{"formula": "C2H4 on Cl-terminated Si(111), all top-layer Si dangling bonds capped by Cl", "case": "0.87 intact molecules per nm²", "xc": "r2SCAN+rVV10", "minimum non-bonding separation of adsorbate H from surface Cl [angstrom]": 3.01, "largest-magnitude change in C-H bond length on adsorption (signed) [angstrom]": 0.001, "largest change in C–C bond distance upon adsorption [angstrom]": 0.000}